First-principles data

[PBEsol] monoclinic ZrTiFe2H2 [C2/m]: formation energy = -0.3 eV/atom
[PBEsol] tetragonal NbW3Mo2 [P4/mmm]: density of states within about 0.2 eV of the Fermi level = 0.475 states/eV per atom, shear modulus (Hill average) = 131.6 GPa, Young's modulus (Hill average) = 342.0 GPa, elastic constant C11 = 500.1 GPa, elastic constant C12 = 180.2 GPa, elastic constant C13 = 172.6 GPa
[PBEsol] hexagonal Pd2Ag7 [P-62m], neutral Pd vacancy, 27-atom cell, Ag-rich (remark: doubtful: a reported test of magnetic order or of stability may not show what is said of it): formation energy = 0.9 eV
[r2SCAN] tetragonal Au2Ag2SnBi(100) surface [I4mm], 6.2 Å film (remark: doubtful): density of states within about 0.2 eV of the Fermi level = 0.233 states/eV per atom
[SevenNet-0 (machine-learned potential)] trigonal KAsSeO6 [P312]: lowest optical phonon at the zone centre (negative if imaginary) = 105.7 cm⁻¹
[r2SCAN+D4] monoclinic HgZn4S2Te3 [Cm], neutral antisite S on the Te sublattice (next to 1 Hg and 3 Zn), 30-atom cell, from the pure elements (remark: doubtful: it includes the strain energy of another functional's geometry): formation energy = -0.5 eV
[HSE06] Hf4AuGaN2 [P-6m2], (11-20) surface, 8.0 Å film: work function = 3.3 eV
[PBEsol] RbNaHgF6 [P312] (remark: doubtful: the cell's symmetry or starting geometry may have kept it from a lower structure): density of states within about 0.2 eV of the Fermi level = 1.222 states/eV per atom